r2SCAN gives the (021) Au3AsSe4 surface (No. 31) (remark: perhaps lowered by a distortion) a surface energy of 0.1 J/m².
r2SCAN predicts that the (101) RbIn4 surface (No. 139) has a surface energy of 0.5 J/m².